With binary-encounter-Bethe (BEB) theory on Hartree-Fock orbitals with an ωB97M-V threshold, we obtain for gaseous SnMe(vinyl) (name: methyl(vinyl)tin) (remark: not checked against measurements) a total electron impact ionisation cross-section at 70 eV of 12.5 Å², a total electron impact ionisation cross-section at 100 eV of 11.7 Å², a total electron impact ionisation cross-section at 200 eV of 8.85 Å², a total electron impact ionisation cross-section at 500 eV of 4.99 Å² and a total electron impact ionisation cross-section at 1000 eV of 2.98 Å².
Calculations on the gas-phase reaction GaMe2(NH2) → GaMe(NH2) + Me with PBE0-D3(BJ) yield an interatomic distance from gallium to the carbon atom of the leaving ligand in the reactant of 1.954 Å, a total Wiberg-Mayer bond index to the leaving ligand of 0.88, a relaxed force constant of the bond that breaks of 236 N/m, a QTAIM charge of the leaving ligand in the reactant of -0.42 e and an electronic dissociation energy with fragments kept at their geometries in the reactant of 363 kJ/mol.
Calculations on the reaction [C6H5N]H* + SiH3(NiPr2) → [C6H5N]SiH3* + HNiPr2 (SiH3(NiPr2) = (diisopropylamino)silane) at a full inhibitor layer of aniline (bound by aniline → C6H6N* + ½ H2; 5.4 per nm²) on Cu(111) (clean surface) (1.48 nm² cell, gas at 10 Pa) with transition-state theory on optB88-vdW//r2SCAN+rVV10 (remark: not checked against measurements; from a constrained structure, not a true saddle; the final products' energy is unknown; with estimated vibrations) yield a log10(net TOF / s⁻¹) at 150 °C, without competing reactions of -75.2, a log10(net TOF / s⁻¹) at 250 °C, without competing reactions of -61.1 and a log10(net TOF / s⁻¹) at 350 °C, without competing reactions of -51.5.
With RPBE on rescaled r2SCAN geometries, we obtain for a free-standing 0.67 nm thick (111) film of Ta (Im-3m) (7 atomic layers) (remark: functionals differ widely on its moments) a maximum magnetic moment per atomic site of 0.00 Bohr magnetons.
Calculations on cyclo-CH2CH2CHCHCH adsorbed on the Al/Rh-terminated RhAl(110) surface with rev-vdW-DF2 yield a Bader net charge Q_ads of -0.27 e, an adsorbate-induced work function change, one adsorbate per 1.01 nm² of -0.73 eV and an ω_max of the adsorbate (harmonic) of 3082 cm-1.
With r2SCAN on HSE06 geometries, we obtain for a Fe-for-Hf substitution (Fe_Hf) in baddeleyite-type HfO2 (charge 0, spin 2, about C1 symmetry, nucleus: O with 1 Fe at 1.82 Å and 2 Hf at 2.13 to 2.17 Å, 1.82 Å from the atom with the most spin) (remark: the ground state is unsure; in a test radical the isotropic part was over 25% off the all-electron value) an isotropic ¹⁷O hyperfine constant A_iso of -7.60 MHz and a uniaxial hyperfine constant b of the oxygen-17 nucleus (A∥ = a + 2b) of 3.82 MHz.
Calculations on a Ga atom (bonded to 4 O at 1.79 to 1.89 Å) in amorphous Ga-Zn oxide (Ga:Zn = 2:1) (defect-free, quenched sample 2) with LAK on r2SCAN geometries (remark: such values missed their lab check; a learned potential made the glass) yield a gallium-71 quadrupolar coupling C_Q of 16.2 MHz.
Calculations on a W atom (bonded to 6 C) of intact adsorbed W(CO)6 on pristine TiN(100) (coverage 0.86 per nm²) with RPBE ΔSCF on r2SCAN+rVV10 geometries (remark: its lab check passed, but had no case like this; its calibration, in a metal, may not carry over; less sure for a transition metal in a compound) yield a W 4f7/2 BE (vs. E_F, one-point calibration to experiment) of 31.94 eV.
Calculations on the gas-phase reaction SF6 → SF5 + F with CCSD(T)//PBE0-D3(BJ) (remark: not checked against measurements) yield a DH_298 (bond dissociation enthalpy) of 436.9 kJ/mol.
Calculations on the gas-phase ligand exchange SiH3N(CH3)2 + Zn(C2H5)2 → SiH3CH2CH3 + Zn(N(CH3)2)(C2H5) with ωB97M-V//ωB97X-D3(BJ) (remark: not checked against measurements) yield an activation enthalpy at 298 K relative to the separated reactants on the singlet surface of 64.3 kJ/mol.
Calculations on vacancy-mediated migration of Ag in TaSi2 (P6222) (on Ta's site, paired with a vacancy of Ta) with DFT-r2SCAN (remark: this method missed its lab check; an upper bound; a lower path may be missing) yield an extrinsic diffusion activation energy (fixed vacancy concentration) of 5.43 eV.
With r2SCAN+rVV10, we obtain for the reaction O-H* + Ru(EtCp)2 → O-Ru(EtCp)* + EtCpH (Ru(EtCp)2 = bis(ethylcyclopentadienyl)ruthenium) on β-Si3N4(0001) with 6.0 OH and 6.0 NH per nm² (1.50 nm² cell) (remark: this method missed its lab check on barriers; the slab has a lower form) a barrier height measured from the adsorbed state of 1.76 eV and an apparent activation energy relative to the separated reactants of 0.86 eV.